Ca3SrO4 in No. 221
functional: SevenNet-l3i5 (machine-learned potential)
longitudinal wave velocity of the polycrystalline aggregate: 7.010 km s⁻¹
S-wave velocity of the polycrystalline material: 4.142 km s⁻¹
elastic Debye temperature θD: 552.3 K

AgSrBaSb in No. 216
functional: PET-MAD-S 1.6 (machine-learned potential)
longitudinal wave velocity of the polycrystalline aggregate: 3.141 km s⁻¹
S-wave velocity of the polycrystalline material: 1.734 km s⁻¹
elastic Debye temperature θD: 177.9 K

Ir3SmB in No. 221
functional: SevenNet-l3i5 (machine-learned potential)
longitudinal wave velocity of the polycrystalline aggregate: 4.196 km s⁻¹
S-wave velocity of the polycrystalline material: 1.904 km s⁻¹
elastic Debye temperature θD: 255.6 K

spinel Co3Se4 in Fd-3m
functional: PET-OMat-S (machine-learned potential)
longitudinal wave velocity of the polycrystalline aggregate: 4.673 km s⁻¹
S-wave velocity of the polycrystalline material: 2.314 km s⁻¹
elastic Debye temperature θD: 300.5 K

L21 Rh2MnSi
functional: SevenNet-0 (machine-learned potential)
longitudinal wave velocity of the polycrystalline aggregate: 5.476 km s⁻¹
S-wave velocity of the polycrystalline material: 1.877 km s⁻¹
elastic Debye temperature θD: 267.0 K

ZnPtVLi in No. 216
functional: DFT-LDA
longitudinal wave velocity of the polycrystalline aggregate: 5.097 km s⁻¹
S-wave velocity of the polycrystalline material: 2.686 km s⁻¹
elastic Debye temperature θD: 382.7 K

ZnBa2SeO6 in No. 225
functional: vdW-DF3-opt2
longitudinal wave velocity of the polycrystalline aggregate: 5.470 km s⁻¹
S-wave velocity of the polycrystalline material: 2.890 km s⁻¹
elastic Debye temperature θD: 410.4 K

Cu7Ag in No. 225
functional: MACE-MPA-0 (machine-learned potential)
longitudinal wave velocity of the polycrystalline aggregate: 4.548 km s⁻¹
S-wave velocity of the polycrystalline material: 2.246 km s⁻¹
elastic Debye temperature θD: 320.4 K

CuFe2Cr in No. 139
functional: r2SCAN meta-GGA
remark: doubtful
longitudinal wave velocity of the polycrystalline aggregate: 5.577 km s⁻¹
S-wave velocity of the polycrystalline material: 3.199 km s⁻¹
elastic Debye temperature θD: 460.7 K

LiCu3 in Pm-3m
functional: r2SCAN meta-GGA
longitudinal wave velocity of the polycrystalline aggregate: 4.806 km s⁻¹
S-wave velocity of the polycrystalline material: 2.435 km s⁻¹
elastic Debye temperature θD: 359.8 K

W2Nb in No. 227, at the lattice parameters of ZrW2
functional: PET-OMAD-S (machine-learned potential)
longitudinal wave velocity of the polycrystalline aggregate: 4.658 km s⁻¹
S-wave velocity of the polycrystalline material: 2.343 km s⁻¹
elastic Debye temperature θD: 297.6 K

Ni2PtCo3Mn2 in No. 25
functional: DFT (PBEsol)
longitudinal wave velocity of the polycrystalline aggregate: 5.997 km s⁻¹
S-wave velocity of the polycrystalline material: 3.334 km s⁻¹
elastic Debye temperature θD: 495.4 K

IrTi3 in No. 123
functional: GAM
longitudinal wave velocity of the polycrystalline aggregate: 5.432 km s⁻¹
S-wave velocity of the polycrystalline material: 3.002 km s⁻¹
elastic Debye temperature θD: 398.4 K
lab value: IrTi3 (A15, Pm-3n): Debye temperature 238 K

double perovskite Ba2LiO6I
functional: SevenNet-l3i5 (machine-learned potential)
longitudinal wave velocity of the polycrystalline aggregate: 4.827 km s⁻¹
S-wave velocity of the polycrystalline material: 2.642 km s⁻¹
elastic Debye temperature θD: 361.3 K

SrMn2F6 in P-31m
functional: DFT (PBEsol)
longitudinal wave velocity of the polycrystalline aggregate: 5.006 km s⁻¹
S-wave velocity of the polycrystalline material: 2.390 km s⁻¹
elastic Debye temperature θD: 324.0 K

CdBaNaSb in No. 216
functional: PET-OMat-S+D3(BJ) (machine-learned potential)
longitudinal wave velocity of the polycrystalline aggregate: 2.810 km s⁻¹
S-wave velocity of the polycrystalline material: 1.452 km s⁻¹
elastic Debye temperature θD: 152.8 K

Sc2GeS4 in Fd-3m, on the lattice of Sc2GeSe4
functional: SevenNet-0 (machine-learned potential)
longitudinal wave velocity of the polycrystalline aggregate: 3.841 km s⁻¹
S-wave velocity of the polycrystalline material: 1.310 km s⁻¹
elastic Debye temperature θD: 148.7 K

CrCo3 in Pm-3m
functional: MEAM (force field)
longitudinal wave velocity of the polycrystalline aggregate: 5.970 km s⁻¹
S-wave velocity of the polycrystalline material: 2.981 km s⁻¹
elastic Debye temperature θD: 446.7 K

cubic Laves phase Ni2Pu
functional: MACE-MPA-0 (machine-learned potential)
remark: doubtful: the cell is unstable against strain in DFT
longitudinal wave velocity of the polycrystalline aggregate: 4.003 km s⁻¹
S-wave velocity of the polycrystalline material: 1.993 km s⁻¹
elastic Debye temperature θD: 269.3 K

Al2NiIr2CrTi2 in No. 115
functional: r2SCAN meta-GGA
remark: doubtful
longitudinal wave velocity of the polycrystalline aggregate: 5.602 km s⁻¹
S-wave velocity of the polycrystalline material: 2.901 km s⁻¹
elastic Debye temperature θD: 403.7 K

Pd2HfMg in No. 225
functional: SevenNet-0 (machine-learned potential)
longitudinal wave velocity of the polycrystalline aggregate: 3.804 km s⁻¹
S-wave velocity of the polycrystalline material: 1.212 km s⁻¹
elastic Debye temperature θD: 158.6 K

InPS3 in No. 71
functional: DFT (PBEsol)
longitudinal wave velocity of the polycrystalline aggregate: 3.266 km s⁻¹
S-wave velocity of the polycrystalline material: 1.921 km s⁻¹
elastic Debye temperature θD: 224.1 K

AlMn2WB4 in No. 47
functional: DFT (PBEsol)
longitudinal wave velocity of the polycrystalline aggregate: 7.394 km s⁻¹
S-wave velocity of the polycrystalline material: 4.381 km s⁻¹
elastic Debye temperature θD: 693.6 K

NiPt2Ta in No. 139
functional: HSE06 hybrid DFT
longitudinal wave velocity of the polycrystalline aggregate: 4.943 km s⁻¹
S-wave velocity of the polycrystalline material: 2.604 km s⁻¹
elastic Debye temperature θD: 356.6 K

NiCaBr6 in No. 148
functional: DFT (PBEsol)
remark: doubtful: two programs disagree under PBEsol
longitudinal wave velocity of the polycrystalline aggregate: 3.127 km s⁻¹

RuSrBa2O6 in No. 225
functional: PET-OMat-S (machine-learned potential)
longitudinal wave velocity of the polycrystalline aggregate: 5.126 km s⁻¹
S-wave velocity of the polycrystalline material: 2.555 km s⁻¹
elastic Debye temperature θD: 338.3 K

VNi7 in Fm-3m
functional: DFT-LDA
remark: doubtful
longitudinal wave velocity of the polycrystalline aggregate: 6.575 km s⁻¹
S-wave velocity of the polycrystalline material: 3.421 km s⁻¹
elastic Debye temperature θD: 525.2 K

SnMnSb2O8 in No. 65
functional: r2SCAN meta-GGA
remark: not the ground state
longitudinal wave velocity of the polycrystalline aggregate: 6.805 km s⁻¹
S-wave velocity of the polycrystalline material: 3.612 km s⁻¹
elastic Debye temperature θD: 526.7 K

Zn6Au2CoTa3 in No. 65
functional: r2SCAN meta-GGA
remark: not the ground state
longitudinal wave velocity of the polycrystalline aggregate: 4.312 km s⁻¹
S-wave velocity of the polycrystalline material: 2.213 km s⁻¹
elastic Debye temperature θD: 298.2 K

ZrFe4Hf in No. 216
functional: PET-OMat-S (machine-learned potential)
longitudinal wave velocity of the polycrystalline aggregate: 4.599 km s⁻¹
S-wave velocity of the polycrystalline material: 2.587 km s⁻¹
elastic Debye temperature θD: 353.7 K

LiVIrAl in F-43m
functional: optB86b-vdW
longitudinal wave velocity of the polycrystalline aggregate: 5.835 km s⁻¹
S-wave velocity of the polycrystalline material: 3.290 km s⁻¹
elastic Debye temperature θD: 460.7 K

zinc-blende HgSe
functional: DFT (PBEsol)
longitudinal wave velocity of the polycrystalline aggregate: 2.975 km s⁻¹
S-wave velocity of the polycrystalline material: 1.344 km s⁻¹
elastic Debye temperature θD: 146.9 K
lab value: Debye temperature 153 K (sphalerite, 0 K)